First-principles data

Compound & Theory & Result \\
\hline
Mo Σ3(111) grain boundary with O substituted at the loose site (2× supercell) & r2SCAN (on a learned potential's structure, coarse mesh) & segregation energy per point defect -2.02 eV; grain boundary energy per unit area 1.21 J m-2 \\
As jump between two O neighbors of Si⁴⁺ in amorphous SiO$_2$ (structure A, around site 53, Si-O-Si = 132° and 145°) & HSE & E$_{form}$ vs. the atom in crystalline Si 2.29 eV \\